ZnO:Ca (25 cat%), layered hexagonal structure with the layers fixed flat, clamped to the wurtzite phase's (0001) plane at 0% biaxial strain, one quasi-random Zn36Ca12O48 cell; r²SCAN (remark: not checked against measurements); energy relative to the wz film 164.1 meV per formula unit
layered hexagonal phase of AlN containing magnesium at 8.33% and hafnium at 8.33% of the cation sites, constrained to stay flat, clamped to the wurtzite phase's (0001) plane at +3% biaxial strain, one quasi-random Al40Mg4Hf4N48 cell; r2SCAN+rVV10 (remark: not checked against measurements); energy relative to the wz film 132.4 meV per formula unit